{"formula": "clean C54-TiSi2(001) slab", "case": "surface Si atom (bonded to Si and 4 Ti, and to Ti of the adsorbate; level with the adsorbate-free surface's top heavy atom; one of 2 alike) beside intact adsorbed Ti(NMe2)4, coverage 0.64 × 10¹⁴ cm⁻²", "xc": "PBEsol ΔSCF on r2SCAN+rVV10 geometries", "remark": "its lab check passed, but had no case like this; the thin slab distorts; the surface is metastable, as it has a lower form; partly dissociated, with a bond stretched by over 18%", "Si 2p3/2 core-level binding energy relative to EF (calibrated against one experimental peak) [eV]": 99.20, "Si 2p3/2 binding energy shift relative to the substrate peak [eV]": 0.04}
{"formula": "unsupported (011) nanosheet comprising 8 cationic layers of m-Hf0.5Zr0.5O2 (P21/c)", "case": "Hf and Zr on alternating planes, each surface covered with 3 NH3 per 38 Å² cell", "xc": "r2SCAN+rVV10", "remark": "not checked against measurements; sensitive to the arrangement of H", "average cation–NH2 bond length for NH2 coordinated to 1 cation on the lower-vacuum-level face [angstrom]": 2.18, "average net Bader charge of NH2 with 1 cation neighbor at the lower-vacuum-level surface [e]": -0.67, "average cation–NH3 bond length for NH3 coordinated to 1 cation on the lower-vacuum-level face [angstrom]": 2.43, "average net Bader charge of NH3 with 1 cation neighbor at the lower-vacuum-level surface [e]": 0.02, "⟨dM–O⟩ for μ_3-O at the lower-E_vac surface [angstrom]": 2.11, "average Bader charge QB of oxygen with 3 neighbouring cations at the face where the vacuum level is lower [e]": -1.31}
{"formula": "Ge-O bond breaking by acid hydrolysis (H3O⁺, aqueous) in the Ge(OH)3-OGe(OH)3 cluster model of GeO2", "case": "1 explicit waters beyond the reactants, c(etchant) = 1 mol/L, associative", "xc": "LC-ωPBE-D3(BJ)/SMD//B3LYP-D4", "remark": "this method missed its lab check; with so few waters the barrier may be far off", "ΔG‡ at 25 °C (maximum rise in G from the reactants or any prior minimum) [kJ mol⁻¹]": 55.0, "log10 of the pseudo-first-order Eyring rate constant per bond in s⁻¹ at 25 °C and 1 mol/L etchant": 3.2}
{"formula": "pristine Pt(111)", "case": "surface Pt atom (bonded to 9 Pt, and to C of the adsorbate; 0.2 Å above the adsorbate-free surface's top heavy atom; Pt-Pt 2.73 to 2.96 Å, Pt-adsorbate C 2.05 Å; one of 4 alike) beside reacted Mo(CO)6 (split into C5MoO5 (on Pt) and CO (on Pt)), coverage 0.94 × 10¹⁴ cm⁻²", "xc": "r2SCAN ΔSCF on r2SCAN+rVV10 geometries", "remark": "its lab check passed, but had no case like this; other products may be lower", "Pt 4f7/2 core-level binding energy relative to EF (calibrated against one experimental peak) [eV]": 71.26, "Pt 4f7/2 binding energy shift relative to the substrate peak [eV]": 0.20, "Pt 4f7/2 CLS in the initial-state approximation, relative to the substrate peak [eV]": -0.17, "final-state contribution to the Pt 4f7/2 core-level shift relative to the substrate peak [eV]": 0.37}